According to rev-vdW-DF2, the band of the antisymmetric C-H stretch of CH3 bonded to Si (6 modes per cell) at the reacting site after the step O-H* + SiMe3(NMe2) → O-SiMe3* + HNMe2 on dehydrated surface of amorphous SiO2 with strained, exposed silicon sites and free OH groups at 1.4 nm⁻² (supercell cross-section 1.5 nm²) (remark: one small patch, and a learned potential made the glass; the product may have lower forms) has a mean length of the bonds involved in the stretch of 1.103 Å. According to rev-vdW-DF2, Co_Ta in Ta(110) (site depth 2.2 Å) (remark: its moment differs between functionals, so its structure may too) has a change in the slab's magnetic moment of 0.2 μB.